compound & symmetry & functional & permittivity at 633 nm (ε1) & permittivity at 633 nm (ε2) \\
\hline
MgMn2RuC & P4/mmm & DFT (r2SCAN) & 2.7 & 15 \\
Mg3Zn4Al2 & C2/m & DFT (r2SCAN) & -28 & 39 \\
NiGa4 & Im-3m & DFT (r2SCAN) & -15 & 20 \\
L12 TiAl3 & - & DFT (r2SCAN) & 5.6 & 15 \\
Nb2VRu & P4/mmm & DFT (r2SCAN) & -2.7 & 25 \\
Pd6ZnAs2 & C2/m & DFT (r2SCAN) & -8.3 & 16 \\
Na3Ag2Sn4 & C2/m & DFT (r2SCAN) & 17 & 23 \\
TaCo & P6_3/mmc & DFT (r2SCAN) & 0.16 & 27 \\
Sr2Cu4AgSb3 & P-4m2 & DFT (r2SCAN) & 5.1 & 16 \\
HoMg2Cu9 & P6_3/mmc & DFT (r2SCAN) & -14 & 8.4 \\
Nb2Rh3Zn & P4/mmm & DFT (r2SCAN) & -1.4 & 31 \\
Cu3ZrTe4 & P-43m & r²SCAN+rVV10 & 9.3 & 0.62 \\